When RbSnP in R3m, No. 160 is calculated with PET-MAD-S 1.6 (machine-learned potential), the shear modulus (Hill average) is 25.31 GPa, the Young's modulus (Hill average) is 60.55 GPa, the elastic constant C11 is 67.72 GPa, the elastic constant C12 is 15.65 GPa, the elastic constant C13 is 17.00 GPa and the elastic constant C33 is 64.48 GPa.